the gas-phase dissociative ionization e⁻ + RuMe2 → RuMe⁺ + CH3 + 2 e⁻
functional: PBE0-D3(BJ)//ωB97X-D3(BJ)
remark: not checked against measurements; a ground state's spin is unsure
thermochemical threshold at 0 K: 9.74 eV

the gas-phase dissociative ionization e⁻ + HfCp2H → HfCp2 + H⁺ + 2 e⁻
functional: PBE0-D3(BJ)//ωB97X-D3(BJ)
remark: not checked against measurements; a ground state's spin is unsure
thermochemical threshold at 0 K: 16.86 eV

gas-phase electron-impact dissociative ionization e + BCl(NH3) → BCl⁺ + NH3 + 2e
functional: B2GP-PLYP-D3(BJ)//ωB97X-D3(BJ)
remark: not checked against measurements
thermochemical threshold at 0 K: 9.96 eV

gas-phase EI fragmentation pathway V(O)H2 + e⁻ → V(O)H + H⁺ + 2e⁻
functional: ωB97M-V//ωB97X-D3(BJ)
remark: not checked against measurements; unsure, as CCSD(T) disagrees
thermochemical threshold at 0 K: 15.81 eV

gas-phase DEA reaction AsH2Cl + e⁻ → AsHCl + H⁻
functional: PBE0-D3(BJ)//ωB97X-D3(BJ)
remark: not checked against measurements
thermochemical threshold at 0 K: 2.26 eV

gas-phase dissociative electron attachment e⁻ + AlMe(NEtMe) → AlMe + NEtMe⁻
functional: r2SCAN-D4//ωB97X-D3(BJ)
remark: not checked against measurements
thermochemical threshold at 0 K: 1.96 eV

gas-phase dissociative ionization e⁻ + GeCl2(OMe) → GeCl2⁺ + OCH3 + 2 e⁻
functional: B2GP-PLYP-D3(BJ)//ωB97X-D3(BJ)
remark: not checked against measurements
thermochemical threshold at 0 K: 11.83 eV

the gas-phase dissociative electron attachment e⁻ + RuF3Cl → RuF3⁻ + Cl
functional: B2GP-PLYP-D3(BJ)//ωB97X-D3(BJ)
remark: not checked against measurements; a ground state's spin is unsure
thermochemical threshold at 0 K: -0.61 eV

gas-phase dissociative ionization e⁻ + AsH2(OiPr) → AsH(OiPr)⁺ + H + 2 e⁻
functional: CCSD(T)//ωB97X-D3(BJ)
remark: not checked against measurements
thermochemical threshold at 0 K: 10.60 eV

Pt(CO)⁻ formation by electron attachment to gas-phase PtCl(CO) with loss of a neutral chlorine atom
functional: r2SCAN-D4//ωB97X-D3(BJ)
remark: not checked against measurements
thermochemical threshold at 0 K: 1.90 eV

gas-phase dissociative attachment (e + In(OSiH3) → SiH3O + In⁻)
functional: ωB97M-V//ωB97X-D3(BJ)
remark: not checked against measurements; an atom's spin-orbit lowering may be too small
thermochemical threshold at 0 K: 4.14 eV

gas-phase ion-pair formation e⁻ + AlMe(OSiH3) → Al(OSiH3)⁺ + CH3⁻ + e⁻
functional: r2SCAN-D4//ωB97X-D3(BJ)
remark: not checked against measurements
thermochemical threshold at 0 K: 10.31 eV

gas-phase ion-pair formation e⁻ + Ni(CO)3(CNMe) → Ni(CO)2(CNMe)⁻ + CO⁺ + e⁻, CNMe: methyl isocyanide
functional: r2SCAN-D4//ωB97X-D3(BJ)
remark: not checked against measurements
thermochemical threshold at 0 K: 14.24 eV

gas-phase formation of the bare Hf⁺ ion via e⁻ + Hf(OH) → Hf⁺ + OH + 2e⁻
functional: r2SCAN-D4//ωB97X-D3(BJ)
remark: not checked against measurements; an atom's spin-orbit lowering may be too small
thermochemical threshold at 0 K: 12.17 eV

the gas-phase ion-pair formation e⁻ + LaCp2 → LaCp⁺ + Cp⁻ + e⁻
functional: PBE0-D3(BJ)//ωB97X-D3(BJ)
remark: not checked against measurements
thermochemical threshold at 0 K: 7.23 eV

gas-phase dissociative ionization e⁻ + IrMe(CO)4 → Ir(CO)4⁺ + CH3 + 2 e⁻
functional: PBE0-D3(BJ)//ωB97X-D3(BJ)
remark: not checked against measurements
thermochemical threshold at 0 K: 9.20 eV